DFT results

Within PBE, TiCoSi [P-62m] is found to have a computed VBM–CBM gap of 0.0 eV.

Within r2SCAN+D3(BJ), tellurium [C2] is found to have a computed VBM–CBM gap of 0.4 eV. When Te (trigonal) is measured, the band gap is 0.32 eV (low (cryogenic) temperature).

Within GLLB-SC, Al2GaP2As [P3m1] is found to have a computed VBM–CBM gap of 2.2 eV.

The (001) surface of alpha-cristobalite SiO2 [P41212] (10.7 Å film) was studied in RPBE, where its computed VBM–CBM gap equals 3.7 eV. In the lab, bulk SiO2 (amorphous, fused silica) shows a band gap of 9.0 eV (298 K).

Within PBEsol, the (001) surface of baddeleyite-type hafnium oxide (10.5 Å thick film) (remark: doubtful: a label or description may not fit the structure that was computed) is found to have a computed VBM–CBM gap of 4.3 eV. In experiments on bulk HfO2 (monoclinic, P21/c), the band gap is 5.8 eV.

Within HSE06, the (110) surface of clausthalite (lead selenide) (4.4 Å thick film) is found to have a computed VBM–CBM gap of 2.2 eV. Measurements on bulk PbSe (NaCl type, Fm-3m) find a band gap of 0.26 eV (at L).

The (11-20) surface of Zn5S3Se2 [R3m] (7.6 Å thick film) was studied in HSE06, where its computed VBM–CBM gap equals 3.6 eV.

Within HSE06@PBE, the (110) surface of PbSnO2 [Imma] (5.9 Å film) is found to have a computed VBM–CBM gap of 1.9 eV.